TiSe₂ [R3̄m, No. 166], nanosheet, 1L nanosheet by N12 (remark: doubtful) → E_vac − EF 5.08 eV
V5Al4 [I4/mmm], (110) surface, 6.1 Å film by HISS → E_vac − EF 4.57 eV
W₅Mo₇ [C2/m, No. 12], (100) surface, slab thickness = 13.3 Å by r²SCAN+SOC → E_vac − EF 4.70 eV
Y₄Ge₂N [I4/mmm, No. 139], (001) surface, slab thickness = 15.1 Å by optB88-vdW → E_vac − EF 2.95 eV
Y8IrZn2 [C2/m], (110) surface, 9.6 Å film by DFT (r2SCAN) → E_vac − EF 3.08 eV
Y₂SbTe [P4/mmm, No. 123], (110) surface, slab thickness = 18.3 Å by DFT (r2SCAN) (remark: doubtful) → E_vac − EF 3.22 eV
MgSc₆Ir₅ [Immm, No. 71], (001) surface, slab thickness = 20.6 Å by vdW-DF2 → E_vac − EF 4.09 eV
Sn₂HgBi₂ [P1̄, No. 2], (100) surface, slab thickness = 13.2 Å by hybrid DFT (HSE06) → E_vac − EF 4.20 eV
LaCoPdSb₂ [P4/nmm, No. 129], (110) surface, slab thickness = 4.5 Å by r²SCAN+rVV10 → E_vac − EF 3.87 eV
RuI3 [R-3], sheet, 1 layer by TM → E_vac − EF 5.31 eV
Ca₄Se₃ [R3̄m, No. 166], (101̄1) surface, slab thickness = 3.5 Å by DFT (PBEsol) → E_vac − EF 2.95 eV
RhZn, (110) film, about 10 Å thick, with Ni for the outermost Rh by DFT (PBEsol) → E_vac − EF 4.57 eV